Calculated properties

formula, symmetry, method, heat capacity per unit mass at constant volume and 298 K [J/g·K]
monoclinic YAM, -, r²SCAN, 0.505
beta-vanadium(IV) oxide sulfate, -, r2SCAN+U, 0.683
BaMg5Sb4, #164, r2SCAN+rVV10, 0.318
KPrTe2, #166, r2SCAN+rVV10, 0.225
Ag2CdSiTeSe3, Cm, r2SCAN+rVV10, 0.261
Li2EuGeS4, #121, r²SCAN, 0.481
CuNiV4O12, #5, r2SCAN+U, 0.632
CaMg14CoO16, #123, r2SCAN+U, 0.865
half-Heusler TiPtSn, -, r²SCAN, 0.194
KLiZnO2, #12, r²SCAN, 0.706
Na2BO2(OH), #62, r²SCAN, 1.03
KAuS, #63, r2SCAN+rVV10, 0.263
CuBe2GaTe4, #121, r2SCAN+rVV10, 0.271
La2Zn2SbAsO2, #99, r²SCAN, 0.288
Y3ONSe2, #12, r²SCAN, 0.336
Rb2SiF6, Fm-3m, r²SCAN, 0.572
Mg4MnSe5, #82, r2SCAN+rVV10, 0.421
Ca2Mg2CuP3, #194, r²SCAN, 0.631
Cu2MnGeTe2S2, #5, r²SCAN, 0.326
Mg2GeI6, #162, r2SCAN+rVV10, 0.247
Ag2HgSiSe2S2, #42, r²SCAN, 0.276
Tl2CaO2, #166, r2SCAN+rVV10, 0.236
Tl2GeSe3, #2, r2SCAN+rVV10, 0.201
T′-praseodymium cuprate, #139, r²SCAN, 0.357